* hydrogenated amorphous silicon (a-Si:H) containing 10% hydrogen (H12Si108 supercell), reaction Si-Si + CH3OH → Si-OCH3 + H-Si of one molecule with one Si-Si bond, at one 2.43 Å bond picked for a low product, with the attacked Si bonded to 4 Si, and the leaving Si to 4 Si at angles of 62°, 91° and 119° to the bond: r2SCAN+rVV10 (remark: barely checked against measurements; a learned potential made the glass; other bonds change too; probably about 0.2 eV too low, to judge by coupled cluster on molecules; next to no barrier is left with zero-point energy; a higher saddle may lie on the way) E_a (from the molecule's lowest state next to the bond) 0.09 eV
* otherwise clean Si0.5Ge0.5(001)-(2×1) coherently strained to Si (−2.0% strain), reaction NH* → N* + H* (decomposition of an adsorbed fragment; the group's H moves to a surface Ge atom that is bonded to its site) bridging neighbouring atoms of two dimers in one row (Si and Si), 2.36 nm² cell: HSE06-D3(BJ)//r2SCAN+rVV10 (remark: r2SCAN+rVV10 missed its lab check on barriers; one random arrangement of the alloy; the surface rearranged as it relaxed) activation barrier 2.24 eV, reverse activation barrier E_a(rev) 1.51 eV
* (110)-oriented silicon in which every top surface atom carries one H atom, etch step (*Si)(*SiH)Si(OH)2 + H2O(g) + NH3(g) → (*SiH)Si(OH)3 + *SiH + NH3(g) (H2O breaking the Si-Si back bond, with NH3 as the proton's relay; once the site has reacted with 1 H2O), 1.25 nm² cell: HSE06-D3(BJ)//r2SCAN+rVV10 (remark: r2SCAN+rVV10 missed its lab check on barriers; the saddle covers only part of the step) reaction barrier measured from the adsorbed initial state 0.63 eV, E(TS) − E(separated reactants) -0.37 eV, reverse barrier from the adsorbed products 1.10 eV
* bare monoclinic WO3(001), etch step Cl2(g) → Cl (on 1 O) + Cl (on 1 W) (Cl2 breaking its Cl-Cl bond), 1.08 nm² cell: rev-vdW-DF2//r2SCAN+rVV10 (remark: not checked against measurements) reaction barrier with respect to the adsorbed reactant 1.28 eV, energy of the transition state relative to the isolated reactants 0.88 eV, barrier height for the reverse reaction 0.35 eV, overall activation energy, taken as the largest climb from any state to a later one 1.28 eV
* clean a-HfO2, etch step CH3F(g) → CH3 (on 1 O) + F (on 1 Hf), with the surface's O-Hf formed, and Hf-O parted (CH3F breaking its C-F bond), 1.19 nm² cell: rev-vdW-DF2//r2SCAN+rVV10 (remark: not checked against measurements; one patch of a glass that a learned potential made) reaction barrier with respect to the adsorbed reactant 1.02 eV, energy of the transition state relative to the isolated reactants 0.13 eV, barrier height for the reverse reaction 1.85 eV
* NH2/NH-terminated β-Si3N4(10-10) (4.5 NH2/nm², 4.5 NH/nm²), etch step (*N)SiF3 + H2O(g) → *NH + SiF3(OH)(g) (H2O breaking the last Si-N back bond; once the site has reacted with 2 HF; the site also has a dative bond to *NH2), 1.32 nm² cell: HSE06-D3(BJ)//r2SCAN+rVV10 with a ωB97M-V cluster correction (remark: r2SCAN+rVV10 missed its lab check on barriers; a higher saddle may lie on the way) reaction barrier measured from the adsorbed initial state 0.91 eV, E(TS) − E(separated reactants) 0.29 eV
* SiO2(101) surface (α-cristobalite) bearing 4.9 OH/nm² as single silanols, reaction Fe(CO)5 → Fe(CO)4* + CO (neutral ligand's displacement), 1.63 nm² cell: RPBE//r2SCAN+rVV10 (remark: not checked against measurements) activation energy with respect to the adsorbed reactant 1.58 eV, apparent activation energy (TS relative to the separated reactants) 1.87 eV, reverse barrier from the adsorbed products 0.14 eV, overall kinetic barrier for reaction and desorption (largest cumulative climb between any state and a later one) 1.87 eV
* otherwise unpassivated GaAs(110) surface, reaction CH3* + H* → CH4(g) (recombinative desorption) at two bonded surface atoms (Ga-CH3 and Sb-H), 1.35 nm² cell: HSE06-D3(BJ)//r2SCAN+rVV10 (remark: r2SCAN+rVV10 missed its lab check on barriers) activation barrier 1.31 eV, reverse barrier from the adsorbed products 1.91 eV
* 4H-SiC(0001) fully terminated by OH on the top-layer Si atoms, one per atom, reaction O-H* + InMe3 → O-InMe2* + CH4 (first ligand exchange), 0.98 nm² cell: HSE06-D3(BJ)//r2SCAN+rVV10 with a ωB97M-V cluster correction (remark: r2SCAN+rVV10 missed its lab check on barriers; on the hexagonally stacked one of this polytype's two terraces) ΔE‡ relative to the adsorbed reactants 0.66 eV, ΔE‡ relative to separated reactants -0.04 eV, reverse barrier from the adsorbed products 1.91 eV, overall kinetic barrier (largest E_later − E_earlier over all pairs of states, counting desorption) 0.66 eV
* Ge(110), with one H on each top Ge atom, etch step (*Ge)(*GeH)2GeH + HCl(g) → (*GeH)2GeHCl + *GeH (HCl breaking the Ge-Ge back bond), 1.36 nm² cell: HSE06-D3(BJ)//r2SCAN+rVV10 (remark: r2SCAN+rVV10 missed its lab check on barriers) reaction barrier measured from the adsorbed initial state 2.05 eV, E(TS) − E(separated reactants) 1.87 eV, backward barrier 1.88 eV, effective barrier (largest energy rise from an earlier to a later state along the pathway) 2.05 eV
* adsorbate-free Ir(111), reaction CoCp2 → Co(C5H5)* + C5H5* (dissociative adsorption), 1.02 nm² cell: RPBE//r2SCAN+rVV10 (remark: r2SCAN+rVV10 missed its lab check on barriers; a higher saddle may lie on the way; the saddle covers only a later part of the step; the saddle may be that of another motion) activation energy with respect to the adsorbed reactant 1.46 eV, apparent activation energy (TS relative to the separated reactants) 1.04 eV
* InF3(01-12), ligand transfer F* + AlCl(CH3)2 → Cl* + AlF(CH3)2, which hands Cl to a top In atom (originally bonded to 6 F; already with 1 Cl in place of as many F), 1.17 nm² cell: rev-vdW-DF2//r2SCAN+rVV10 (remark: r2SCAN+rVV10 missed its lab check on barriers; a barrierless path may exist; a higher saddle may lie on the way; a lower path may exist; other bonds change too; the barrier may be largely the molecule's release from another site) reaction barrier with respect to the adsorbed reactant 1.21 eV, energy of the transition state relative to the isolated reactants -0.73 eV, reverse barrier from the adsorbed products 1.54 eV
* bare β-Ga2O3(010), etch step *Ga + *OH + HF(g) → *Ga-F + H2O(g) (HF turning OH into H2O; once the site has reacted with 1 HF), 1.37 nm² cell: HSE06-D3(BJ)//r2SCAN+rVV10 (remark: not checked against measurements; the surface is metastable, as it has a lower form) reaction barrier measured from the adsorbed initial state 0.04 eV, E(TS) − E(separated reactants) -0.23 eV, reverse barrier from the adsorbed products 0.98 eV
* Ru(10-10) with 9.8 O per nm² on its terrace, etch step *RuO + *O → RuO2(g) (the Ru is an adatom, and takes O from the terrace), 0.92 nm² cell: RPBE//r2SCAN+rVV10 (remark: not checked against measurements; another form of the site takes a further ligand with no barrier; its electronic state is in doubt; r2SCAN+rVV10's magnetism here may be an artefact) activation barrier 0.22 eV, reverse barrier from the adsorbed products 0.44 eV
* (110)-oriented rutile TiO2 with a bare surface, ligand transfer O* + Hhfac → O-H* + hfac*, which hands hfac to a top Ti atom (originally bonded to 5 O), 1.15 nm² cell: RPBE//r2SCAN+rVV10 (remark: not checked against measurements; sensitive to the slab's thickness) reaction barrier with respect to the adsorbed reactant -0.13 eV, energy of the transition state relative to the isolated reactants 0.42 eV, barrier height for the reverse reaction 0.15 eV, overall activation energy, taken as the largest climb from any state to a later one 0.55 eV
* clean TiN(100), reaction SiHCl3 → SiHCl2* + Cl* (dissociative adsorption), 1.16 nm² cell: RPBE//r2SCAN+rVV10 (remark: r2SCAN+rVV10 missed its lab check on barriers) activation energy with respect to the adsorbed reactant 0.19 eV, apparent activation energy (TS relative to the separated reactants) -0.02 eV, reverse activation barrier E_a(rev) 0.34 eV